amorphous In-Ga-Zn-O (In:Ga:Zn = 4:2:3), O atom (bonded to 3 In; to 4 In without the defect; 2.36 Å from the defect) at an O vacancy (charge +2; the missing O was bonded to 2 In, 1 Ga and 1 Zn; nearest metals In at 2.1 Å, Zn at 2.3 Å, Ga at 2.5 Å, In at 2.7 Å and In at 3.4 Å) / r²SCAN (remark: not checked against measurements; a learned potential made the glass; without the cell's charged background, about 0.2 eV higher per unit of positive charge; with the core hole its sign may differ) / initial-state O 1s binding-energy shift (relative to its element's mean in the defect-free film) -0.13 eV / initial-state O 1s binding-energy shift (relative to the same atom without the defect) 0.33 eV
Si [Fd-3m], Re on Si's site at the perfect screw dislocation, Burgers vector 1/2⟨110⟩, line along ⟨110⟩, core structure: glide set, reconstructed with a double period, one defect per 15.4 Å of line / r²SCAN (remark: this method missed its lab check) / binding energy to the dislocation (positive if they attract, charge -1) 0.86 eV / binding energy to the dislocation (positive if they attract, charge 0) 0.90 eV